First-principles data

rVV10 run on HfTe3 [P21/m] finished: cell volume per atom = 30.2 Å3/atom
HSE06 run on Rb2LiIrI6 [P-3m1], at 2 GPa finished: cell volume per atom = 34.5 Å3/atom